DFT results

Ca3NbN3 [Cmcm]
functional: r2SCAN meta-GGA
density of states effective mass for electrons: 1.7 m_e
300 K effective density of conduction-band states NC: 5.5e+19 cm^-3
energy distance from the lowest conduction band to the next: 0.00 eV
hole effective mass mh*: 0.61 m_e
DOS effective mass m*_DOS (holes): 5.1 m_e
valence-band effective DOS at room temperature: 2.9e+20 cm^-3

tetragonal Ti3RuCu2 [P4/mmm]
functional: r2SCAN meta-GGA
⟨ε2^inter⟩ (800–2500 nm): 31

BaNi2Si2 [I4/mmm]
functional: r2SCAN meta-GGA
L* (CIELAB colour): 74
a* value: 9
color parameter b*: 13
CIELAB chroma C*: 16

ScTi2Se4 [C2/m]
functional: HSE06 hybrid DFT
computed minimum direct energy gap: 0.88 eV

borcarite (Ca4Mg[B4O6(OH)6](CO3)2)
functional: r²SCAN+rVV10
H 1s electron count per atom (filled states): 0.4
normalized first moment of the occupied H 1s projected density of states about the VBM: -6.42 eV
B 2p electron count per atom (filled states): 1.0
normalized first moment of the occupied B 2p projected density of states about the VBM: -5.32 eV
C 2p electron count per atom (filled states): 1.3
normalized first moment of the occupied C 2p projected density of states about the VBM: -5.69 eV

triclinic RbCu2OsCl8 [P-1]
functional: r²SCAN+rVV10
computed band gap in the presence of spin-orbit coupling: 0.00 eV

rhombohedral Ag2MnPuO6 [R-3]
functional: r2SCAN meta-GGA
nearest-neighbour bond length d(Mn–O): 1.90 angstrom
nearest-neighbour bond length d(Pu–O): 2.09 angstrom
nearest-neighbour bond length d(Ag–O): 2.30 angstrom

orthorhombic PdAl6 [Cmcm]
functional: r2SCAN meta-GGA
real part ε1 of the complex permittivity for 633 nm light: -32
imaginary dielectric function ε2(633 nm): 29

tetragonal PtIn4 [I4/mmm]
functional: r2SCAN meta-GGA
volume-specific absorption cross-section σ_abs/V of a small sphere in H₂O (400–700 nm): 14 μm²/μm³
volume-specific absorption cross-section σ_abs/V of a small sphere in H₂O (700–1350 nm): 4.2 μm²/μm³

monoclinic ScTi5C6 [C2/m]
functional: r2SCAN meta-GGA
interband imaginary permittivity ε″ at 3 eV: 13
interband imaginary permittivity ε″ at 5 eV: 11

tetragonal ZrTiRh4Zn2 [P4/mmm]
functional: r2SCAN meta-GGA
Zn 3d electron count per atom (filled states): 10
band center ε_3d − EF of occupied Zn states: -7.29 eV

triclinic C15H12ClF2N3O3 [P-1]
functional: r²SCAN+rVV10 shifted to the HSE06 gap
refractive index at 589 nm for light polarized at 41° to a: 1.57
refractive index at 26° from [001] at a wavelength of 589 nm: 2.09
index of refraction at 46° to the b-axis for a wavelength of 589 nm: 2.26

tetragonal La2CuTi3O10 [I-4m2]
functional: r2SCAN meta-GGA
hole effective mass in the ab plane: 1.7 m_e

orthorhombic Fe6CoRh [Cmmm]
functional: r2SCAN meta-GGA
average volume per atom: 12.1 Å³/atom

monoclinic TlTh2(PO4)3 [C2/c]
functional: r2SCAN meta-GGA
principal EFG component Vzz at the Tl site: 10.5 ×10²¹ V/m²
asymmetry parameter of the electric field gradient at Tl: 0.16
principal EFG component Vzz at the Th site: -24.8 ×10²¹ V/m²
asymmetry parameter of the electric field gradient at Th: 0.63
magnitude of e²qQ/h at the Th site: 1862 MHz
position of the highest-frequency peak in the thorium NQR spectrum: 524 MHz

HfB2O5 [P21/c]
functional: r2SCAN meta-GGA
binding energy per atom relative to free atoms (SOC included): 7.11 eV per atom

La4MnZn [C2/m]
functional: r2SCAN meta-GGA
mean La Bader volume: 30.7 Å³
mean Mn Bader volume: 27.7 Å³
mean Zn Bader volume: 31.1 Å³

triclinic La4CoMn3O12 [P-1]
functional: HSE06 hybrid DFT
computed E_gap: 1.07 eV

Rh4Sn3Sb [Pm]
functional: r2SCAN meta-GGA
Rh 4d electron count per atom (filled states): 8.5
band center ε_4d − EF of occupied Rh states: -2.44 eV
Sn 5s electron count per atom (filled states): 1.4
band center ε_5s − EF of occupied Sn states: -7.61 eV
Sn 5p electron count per atom (filled states): 2.5
band center ε_5p − EF of occupied Sn states: -3.28 eV

RbHoSnI6 [P312]
functional: r²SCAN+rVV10
density of states effective mass for electrons: 3.3 m_e
300 K effective density of conduction-band states NC: 1.5e+20 cm^-3
energy distance from the lowest conduction band to the next: 0.12 eV
hole effective mass mh*: 4.4 m_e
DOS effective mass m*_DOS (holes): 5.4 m_e
valence-band effective DOS at room temperature: 3.1e+20 cm^-3

cubic MgHf3N4 [Pm-3m]
functional: r2SCAN meta-GGA
interband imaginary permittivity ε″ at 3 eV: 0.46
interband imaginary permittivity ε″ at 5 eV: 5.1

monoclinic CrTeSe [P21/m]
functional: r²SCAN+rVV10
formation enthalpy: -0.52 eV per atom

tetragonal Sr2MnPt3Ga4 [P-4m2]
functional: r2SCAN meta-GGA
bulk resistivity times mean free path along the axis where the product is largest: 40.6 ×10⁻¹⁶ Ω m²

orthorhombic Sr2RhIrSn4 [Amm2]
functional: r2SCAN meta-GGA
real part ε1 of the complex permittivity for 633 nm light: 0.33
imaginary dielectric function ε2(633 nm): 12

monoclinic Ba4ZrV3O12 [C2]
functional: r²SCAN+U
formation enthalpy: -3.09 eV per atom

monoclinic Sc6SbS5 [C2/m]
functional: r2SCAN meta-GGA
optical reflectivity R at 450 nm: 27 %
optical reflectivity R at 550 nm: 20 %
optical reflectivity R at 633 nm: 37 %
optical reflectivity R at 650 nm: 41 %

trigonal PbMgZnF6 [P-31c]
functional: r2SCAN meta-GGA
Pb 6s electron count per atom (filled states): 1.9
normalized first moment of the occupied Pb 6s projected density of states about the VBM: -4.40 eV
Pb 6p electron count per atom (filled states): 0.6
normalized first moment of the occupied Pb 6p projected density of states about the VBM: -3.59 eV
Zn 3d electron count per atom (filled states): 10
normalized first moment of the occupied Zn 3d projected density of states about the VBM: -3.34 eV

cubic CuCo4S8 [F-43m]
functional: r2SCAN meta-GGA
shear elastic modulus: 28.4 GPa
Young's modulus E: 76.7 GPa
Poisson ratio: 0.35
mass density: 4.49 g/cm³
bulk modulus B: 85.7 GPa
universal anisotropic index: 0.16

monoclinic Ca2Ir2Zn3 [C2/m]
functional: r2SCAN meta-GGA
Ir 5d electron count per atom (filled states): 8.7
band center ε_5d − EF of occupied Ir states: -2.27 eV
Zn 3d electron count per atom (filled states): 10
band center ε_3d − EF of occupied Zn states: -7.26 eV

SrNiBi2 [P4/nmm]
functional: r²SCAN+rVV10
average volume per atom: 27.1 Å³/atom

tetragonal LaMnPdSi2 [I-4m2]
functional: r2SCAN meta-GGA
⟨ε2^inter⟩ (800–2500 nm): 18

Cs2AgInCl6 double perovskite [Fm-3m]
functional: r²SCAN+rVV10 shifted to the HSE06 gap
static refractive index n(0): 1.85
electronic contribution to the dielectric constant: 3.41
optical constant n at 589 nm: 1.90
E_onset (direct absorption, α = 1/μm): 3.12 eV
computed absorption threshold measured from the band-gap energy: 0.75 eV
E_onset (direct absorption, α = 10/μm): 4.23 eV